{"compound": "monoclinic BaFe2Ga5", "space_group": "No. 12", "method": "PET-OMat-S (machine-learned potential)", "volume [Å³/atom]": 19.5}
{"compound": "triclinic ZnAlGaSeTe3", "space_group": "No. 1", "method": "hybrid DFT (HSE06)", "volume [Å³/atom]": 29.3}
{"compound": "Sr3Nb2O8", "space_group": "R-3m", "method": "DFT (PBEsol)", "volume [Å³/atom]": 15.5}
{"compound": "monoclinic Pt5Ge", "space_group": "No. 12", "method": "DFT (PBEsol)", "volume [Å³/atom]": 15.1}
{"compound": "BaLaTi2O6", "space_group": "P4/mmm", "method": "SevenNet-0 (machine-learned potential)", "volume [Å³/atom]": 12.8}
{"compound": "tetragonal SrNi4P2", "space_group": "No. 136", "method": "r2SCAN+rVV10", "volume [Å³/atom]": 13.4}
{"compound": "cubic Mo6CoRh", "space_group": "No. 200", "method": "SevenNet-0 (machine-learned potential)", "volume [Å³/atom]": 15.2}
{"compound": "Ti4SnN2O", "space_group": "P-6m2", "method": "SevenNet-l3i5 (machine-learned potential)", "volume [Å³/atom]": 12.5}
{"compound": "orthorhombic Pt2Al", "space_group": "No. 62", "method": "mBEEF", "volume [Å³/atom]": 14.1}
{"compound": "monoclinic Ti2Ru3Ni2Al3", "space_group": "No. 12", "method": "r2SCAN+rVV10", "volume [Å³/atom]": 13.1}
{"compound": "rhombohedral YInSe3", "space_group": "No. 160", "method": "PET-MAD-S 1.6+D3(BJ) (machine-learned potential)", "volume [Å³/atom]": 28.7}
{"compound": "monoclinic Hf3S2Se2Te2", "space_group": "No. 5", "method": "rev-vdW-DF2", "volume [Å³/atom]": 26.4}